PBE run on ordered PbZr0.5Hf0.25Ti0.25O3 (Amm2) (remark: doubtful: it includes the strain energy of another functional's geometry) finished: Pb2ZrTiO6–Pb2ZrHfO6 mixing energy (Pmm2 endmembers as reference) = 5.538 meV/atom